With r²SCAN, we obtain for ScGe2SbS5 in P3m1, #156 (remark: doubtful: it includes the strain energy of another functional's geometry) a formation energy of -0.72 eV per atom.
With revTPSS, we obtain for AgInTe2 in I-42d (remark: doubtful: it includes the strain energy of another functional's geometry) a formation energy of -0.18 eV per atom. In experiments on AgInTe2 (I-42d), the formation enthalpy is -123 kJ/mol.